First-principles data

With rev-vdW-DF2, we obtain for an adlayer of (CH3)3CN on the Si-terminated (110) surface of Mo3Si (in-plane cell area 1.35 nm²) a work function (3.0 per nm²) of 3.54 eV, a mean Bader charge per adsorbate (3.0 per nm²) of -1.22 e, a work function (3.7 per nm²) of 3.38 eV and a mean Bader charge per adsorbate (3.7 per nm²) of -1.08 e. Calculations on polar orthorhombic ZrO2 with Ge substituting for 6.25% of the cations ((001) film with εxx = εyy = 0% in the film plane, one Zr30Ge2O64 SQS supercell, homogeneous reversal, former spacer layers carrying the polarization afterwards and former polar layers acting as spacers) with LDA (remark: the same calculation in r2SCAN+rVV10 missed its lab check; real films switch at far lower fields) yield an intrinsic coercive field from the path's steepest slope (forward) of 5.6 MV/cm and an intrinsic coercive field from the path's steepest slope (backward) of 5.8 MV/cm. With DD-RSH-CAM, we obtain for Hf on Al's site in In3AlAs4 (P-43m) (an ordered alloy) a distance from the Hf atom to its nearest neighbour, As (charge +1) of 2.60 Å and a displacement of the Hf atom from the lattice site (charge +1) of 0.01 Å. With r2SCAN on r2SCAN+rVV10 geometries, we obtain for an O atom (in C4H11HfO3; bonded to H and Hf; accepting an H bond from O) of the adsorbed product of the step O-Hf(OEt)3* + H2O → O-Hf(OH)(OEt)2* + EtOH (earlier: Hf(OEt)4 monomer binds at O-H and loses OEt as EtOH) on (101) surface of α-cristobalite SiO2 with a single-silanol density of 4.9 nm⁻² (θ = 0.61 nm⁻²) (remark: the product may have lower forms) a Bader charge of O (ground state) of -1.28 e, a Bader charge of O (with the core hole, counting its charge) of -0.81 e and an adsorbate's gain of Bader electrons with the core hole (which overstates the charge transfer) of 0.15. Calculations on CHCHC adsorbed on the (131) surface of C54-phase TiSi2 with mixed Si/Ti termination (lattice parameters a < b < c) with rev-vdW-DF2 (remark: this method missed its lab check) yield a formation energy (against CH4(g) and H2(g)) of 3.02 eV. Calculations on an O atom (of a hydroxyl; neighbours Ga at 1.88 Å (which has 4 O), Zn at 2.10 Å (5 O), Zn at 2.23 Å (5 O); H at 0.973 Å; 0.97 Å from the defect) at interstitial H (charge +1; as a hydroxyl; nearest metals Ga at 2.4 Å, Zn at 2.5 Å, Zn at 2.7 Å, Zn at 2.8 Å and Ga at 2.9 Å) in amorphous InGaZnO4 with r2SCAN with half a core hole (remark: such values missed their lab check; a learned potential made the glass; includes a lasting rearrangement of the glass) yield a shift of the onset of the O K-edge absorption (relative to the same atom without the defect) of 2.67 eV and a shift of the centroid of the O K-edge absorption (relative to the same atom without the defect) of 1.07 eV. Calculations on the gas-phase reaction GeCl(OH)3 → GeCl(OH)2 + OH with a collision-limit estimate on CCSD(T)//PBE0-D3(BJ) (remark: not checked against measurements) yield a log10 of an upper bound on the high-pressure rate constant in s⁻¹ (200 °C) of -29.8, a log10 of an upper bound on the high-pressure rate constant in s⁻¹ (300 °C) of -21.4 and a log10 of an upper bound on the high-pressure rate constant in s⁻¹ (400 °C) of -15.5. Calculations on gaseous RhCl(CO)2 with PBE0-D3(BJ) yield a Rh-Cl distance (centre to ligand) of 2.231 Å, a shortest Rh-C distance (centre to ligand) of 1.792 Å, a longest Rh-C distance (centre to ligand) of 1.854 Å, an intrinsic atomic orbital charge on the central Rh of 0.44 e and a Bader charge on the central Rh of 0.59 e.